{"compound": "adsorbate-free Cu (111) facet", "system": "C atom (in CO; bonded to O, and to 3 Cu of the surface) of the adsorbed product of the step Ni(CO)4 → Ni(CO)3* + CO*, surface coverage 1.14 nm⁻²", "method": "r²SCAN+rVV10", "remark": "the product may have lower forms", "bond length C-O [Å]": 1.16, "shortest bond length C-Cu (to the surface) [Å]": 2.02, "longest bond length C-Cu (to the surface) [Å]": 2.03, "height above the adsorbate-free surface's top heavy atom [Å]": 1.5}